When La2ScAlS6 [P21/c] is calculated with r²SCAN, the Pugh's ratio B/G is 2.14, the v_l is 5.71 km s⁻¹, the shear-wave speed c_s is 3.07 km s⁻¹, the average elastic wave velocity v_m is 3.42 km s⁻¹, the θ_D is 365 K and the κ_min is 0.85 W/(m K).

We ran r²SCAN on HgRu(SO4)2 [P-1] and found that its electron band mass is 7.20 m_0.

We ran r²SCAN on tetragonal SrCa₄Au₅ [P4/mmm, tetragonal] and found that its ⟨q_Bader⟩(Sr) is 1.34 e, its ⟨q_Bader⟩(Ca) is 1.39 e and its ⟨q_Bader⟩(Au) is -1.38 e.

We ran r²SCAN on tetragonal Y₂Au₂Sn [P4/mbm, tetragonal] and found that its formation energy is -0.9 eV per atom.

We ran r²SCAN shifted to the HSE06 gap+SOC on rhombohedral RaPb₂(CO₃)₂F₂ [R-3m, rhombohedral] and found that its index of refraction at 589 nm for light polarized perpendicular to the c-axis is 2.05 and its index of refraction along c at a wavelength of 589 nm is 1.83.

When K2NaVF6 [R-3m] is calculated with r²SCAN+U, the electric field gradient V_zz at K is 0.147 ×10²¹ V/m², the K quadrupolar asymmetry parameter η_Q is 0.00, the size of the K NMR quadrupolar coupling C_Q is 0.214 MHz, the frequency of the uppermost K NQR line is 0.107 MHz, the electric field gradient V_zz at Na is -0.033 ×10²¹ V/m² and the Na quadrupolar asymmetry parameter η_Q is 0.00.

We ran r²SCAN+U shifted to the HSE06 gap on EuMn(CO3)2 [R-3] and found that its n(0) is 1.74, its optical dielectric constant is 3.02, its refractive index at 589 nm is 1.78, its optical birefringence (λ → ∞) is 0.157, its birefringence value (Δn) at λ = 589 nm is 0.165 and its Abbe number is 17.

When hexagonal PuOs₃B₂ [P6/mmm, hexagonal] is calculated with r²SCAN, the spectral position of the reflectivity minimum is 480 nm and the dip reflectance is 42 %.

We ran r²SCAN on HfMnSi2 [Immm] and found that its calculated band gap with SOC is 0.00 eV.

When orthorhombic Hg₂TeI [Ima2, orthorhombic] is calculated with r²SCAN+rVV10, the calculated band gap with SOC is 0.00 eV.

When tetragonal MoFe₂Pt [I-4m2, tetragonal] is calculated with r²SCAN, the reflectance at 450 nm is 60 %, the reflectance at 550 nm is 57 %, the reflectance at 633 nm is 57 % and the reflectance at 650 nm is 57 %.

We ran r²SCAN on tetragonal HfPt₉Ga₂ [P4/mmm, tetragonal] and found that its first-neighbor distance r(Pt–Ga) is 2.73 Å, its smallest platinum–platinum separation d_min is 2.77 Å and its first-neighbor distance r(Hf–Pt) is 2.79 Å.

We ran r²SCAN+rVV10 on rhombohedral K₃TaPoSe₃ [R3m, rhombohedral] and found that its calculated band gap E_g is 2.1 eV.

We ran r²SCAN on RhIr2Pt [P4mm] and found that its interband contribution to ε_2 at 3 eV is 15 and its interband contribution to ε_2 at 5 eV is 4.8.

When tetragonal SrIn₂Al₂ [I4/mmm, tetragonal] is calculated with r²SCAN, the electric field gradient V_zz at Sr is 1.72 ×10²¹ V/m², the Sr quadrupolar asymmetry parameter η_Q is 0.00, the size of the Sr NMR quadrupolar coupling C_Q is 12.7 MHz, the frequency of the uppermost Sr NQR line is 2.11 MHz, the electric field gradient V_zz at In is -10.1 ×10²¹ V/m² and the In quadrupolar asymmetry parameter η_Q is 0.00.

We ran r²SCAN+rVV10 on TiTaTe4 [C2/m] and found that its plasma energy is 3.47 eV, its RMS Fermi velocity is 4.90 ×10⁵ m/s, its ρλ is 20.9 ×10⁻¹⁶ Ω m², its ω_p,min is 1.45 eV, its largest intraband plasma frequency is 4.22 eV and its product of bulk resistivity and mean free path (ρ_0λ) along the optimal axis is 14.6 ×10⁻¹⁶ Ω m².

We ran HSE06 on Cs2TlMg2Br7 [I4/mmm] and found that its calculated lowest direct bandgap is 4.98 eV, its calculated band gap with SOC is 4.44 eV and its calculated minimum direct band gap with spin-orbit coupling is 4.76 eV.

We ran r²SCAN+U on monoclinic LiCrPO₄ [P2₁/m, monoclinic] and found that its formation energy is -2.4 eV per atom.

We ran r²SCAN+rVV10 on trigonal Cs₃Ca₂SnCl₉ [P-3m1, trigonal] and found that its first-neighbor distance r(Ca–Cl) is 2.68 Å, its first-neighbor distance r(Sn–Cl) is 2.78 Å and its first-neighbor distance r(Cs–Cl) is 3.83 Å.

We ran r²SCAN+U on olivine-type MgMnGeO₄ and found that its electron DOS mass m_de is 0.38 m_0, its effective density of states at the conduction band edge at room temperature is 5.9e+18 cm⁻³, its energy offset of the next same-spin conduction band is 1.40 eV, its effective mass of holes is 22 m_0, its hole DOS mass m_dh is 24 m_0 and its VB effective density of states at room temperature is 3e+21 cm⁻³.

When tetragonal MgTa₂Pd₉ [I4/mmm, tetragonal] is calculated with r²SCAN, the partial DOS of Ta 5d states at E_F per eV and Ta atom is 0.41 and the partial DOS of Pd 4d states at E_F per eV and Pd atom is 0.11.

We ran r²SCAN on orthorhombic Sr₃Ru₂Ge₇ [Cmmm, orthorhombic] and found that its unscreened Drude plasma frequency ħω_p is 3.61 eV, its smallest eigenvalue of the unscreened plasma frequency tensor is 2.20 eV, its first (lowest) plasmon energy is 14.80 eV, its quasi-static Q_LSPR (−ε_1/ε_2) at 633 nm is 0.32, its solar absorptance of an opaque sample is 42 % and its luminous transmittance T_lum for a 10 nm thin film is 33 %.

We ran r²SCAN on monoclinic BaLa₂F₈ [C2/m, monoclinic] and found that its size of the La NMR quadrupolar coupling C_Q is 36.8 MHz and its frequency of the uppermost La NQR line is 7.89 MHz.

We ran r²SCAN+rVV10 on monoclinic LaAuSnTe₃ [P2₁/m, monoclinic] and found that its Pugh's ratio B/G is 2.12, its v_l is 2.95 km s⁻¹, its shear-wave speed c_s is 1.59 km s⁻¹, its average elastic wave velocity v_m is 1.77 km s⁻¹, its θ_D is 167 K and its κ_min is 0.34 W/(m K).